Compound	Symmetry	System	Functional	Remark	Result
scandium oxide bromide (ScOBr)	-	neutral Sc on the Br site (ScBr) in a sheet, supercell size: 24 atoms	TASK	doubtful	E<sub>vac</sub> − E<sub>VBM</sub> 2.0 eV
AgNi<sub>2</sub>AsO<sub>6</sub>	R3, No. 146	Pb substituting for Ag (PbAg), on 1 of 4 sublattice sites	B3LYP	doubtful: the cell isn't fully relaxed	calculated widest gap in the density of states around E<sub>F</sub> 0.775 eV; calculated E<sub>LUMO</sub> − E<sub>HOMO</sub> 0.000 eV; total spin moment m<sub>s</sub> of the cell 11 Bohr magnetons; max. atomic spin moment m<sub>s</sub> 1.718 Bohr magnetons
Ca2Ti2SnO8	C2/m	(110) surface, 15.8 Å film	rigid-ion Morse (force field)	-	specific surface energy 1.2 J m⁻²
Ti<sub>3</sub>Ir<sub>2</sub>CuGaAl<sub>2</sub>(010)	Amm2, No. 38	6.2 Å slab	vdW-DF-C09	-	DOS near E<sub>F</sub> (about ±0.2 eV) 0.762 states/eV per atom
Sc5In3N8	P4mm	Pb substituting for In (site 2 of 3), 16.7% Pb	r2SCAN	doubtful	total spin moment m<sub>s</sub> of the cell 0.230 Bohr magnetons; max. atomic spin moment m<sub>s</sub> 0.055 Bohr magnetons
W<sub>2</sub>S<sub>3</sub>Te	-	Nb substituting for W (NbW) (next to 5 S and 1 Te) in a sheet, on 1 of 12 sublattice sites	HSE06	-	calculated widest gap in the density of states around E<sub>F</sub> 1.665 eV; calculated E<sub>LUMO</sub> − E<sub>HOMO</sub> 0.000 eV
chalcopyrite BeCN<sub>2</sub>	-	-	PBEsol	-	m<sub>e</sub>* 0.39 m_e
MgZr2Ir3	P4/mmm	(110) surface, 9.3 Å film	r2SCAN	-	DOS near E<sub>F</sub> (about ±0.2 eV) 0.321 states/eV per atom
MnFe<sub>2</sub>PtPd<sub>2</sub>	P-1, No. 2	-	BEEF-vdW	-	DOS near E<sub>F</sub> (about ±0.4 eV) 0.750 states/eV per atom; spin polarisation in the vicinity of the Fermi level -44.64 %; max. atomic spin moment m<sub>s</sub> 3.688 Bohr magnetons
Al<sub>4</sub>PAsSb<sub>2</sub>(11-20)	P3m1, No. 156	6.2 Å slab	HSE06	-	average nearest-neighbor distance 2.475 Å; z<sub>max</sub> − z<sub>min</sub> of the slab's atomic positions 4.906 Å; minimum interatomic distance 2.299 Å
HgZn<sub>2</sub>S<sub>3</sub>	P3m1, No. 156	-	r2SCAN+SOC	-	m<sub>e</sub>* 0.14 m_e
ZrRhAs	F-43m, No. 216	-	PET-OMat-S (machine-learned potential)	-	Voigt–Reuss–Hill shear modulus 55.59 GPa; E<sub>VRH</sub> 147.7 GPa; elastic stiffness coefficient c<sub>11</sub> 198.6 GPa; elastic stiffness coefficient c<sub>12</sub> 115.9 GPa; elastic stiffness coefficient c<sub>44</sub> 67.78 GPa; polycrystalline Poisson's ratio ν (Hill average) 0.328
stannite Cu2ZnGeSe4	I-42m	Cr substituting for Cu, 1 in 8	r2SCAN	-	substitutional energy 0.3 eV
SrBi<sub>2</sub>O<sub>4</sub>	C2/m, No. 12	Re substituting for Bi (ReBi) (site 1 of 2), on 1 of 8 sublattice sites	HSE06	-	calculated widest gap in the density of states around E<sub>F</sub> 1.681 eV; calculated E<sub>LUMO</sub> − E<sub>HOMO</sub> 1.100 eV
NiAs-type MgTe	P63/mmc	(11-20) surface, 10.5 Å film	r2SCAN	-	specific surface energy 0.5 J m⁻²
Cd<sub>2</sub>HgS<sub>3</sub>(100)	Cmc2<sub>1</sub>, No. 36	18.6 Å slab	PBEsol	-	specific surface energy 0.4 J m⁻²
Fe<sub>3</sub>Co<sub>3</sub>Ni	I4mm, No. 107	-	PBEsol	-	formation energy 0.0 eV atom⁻¹
MgYAl4	Immm	(100) surface, 6.7 Å film	r2SCAN	-	average nearest-neighbor distance 2.807 Å; z<sub>max</sub> − z<sub>min</sub> of the slab's atomic positions 4.708 Å; minimum interatomic distance 2.658 Å
Ba<sub>2</sub>HgIn	Immm, No. 71	-	HSE06	-	atomic volume 38 Å³ per atom
Hf<sub>3</sub>Zr<sub>3</sub>S<sub>2</sub>Se<sub>10</sub>	Cm, No. 8	-	HSE06+D3	-	mixing energy relative to Zr<sub>3</sub>SSe<sub>5</sub> and Hf<sub>3</sub>SSe<sub>5</sub> in the P31m structure 0.954 meV/atom
Ti<sub>2</sub>NbB<sub>4</sub>	Immm, No. 71	-	r2SCAN+SOC	doubtful: it includes the strain energy of another functional's geometry	formation energy -1.0 eV atom⁻¹
Ta<sub>2</sub>Co<sub>3</sub>Ru	R-3m, No. 166	-	PET-OMat-S (machine-learned potential)	doubtful: the cell and its end members may not have kept one structure	mixing energy relative to TaCo<sub>2</sub> and TaRu<sub>2</sub> in the Fd-3m structure -9.977 meV/atom
FeAl<sub>3</sub>Si<sub>2</sub>	Pbcn, No. 60	Ge substituting for Si (GeSi), on 1 of 8 sublattice sites	PBEsol	-	substitutional energy 0.2 eV
SrRuIr<sub>2</sub>Ga<sub>4</sub>	R-3m, No. 166	Cu substituting for Ru (CuRu), on 1 of 4 sublattice sites	r2SCAN+rVV10	-	DOS near E<sub>F</sub> (about ±0.4 eV) 0.356 states/eV per atom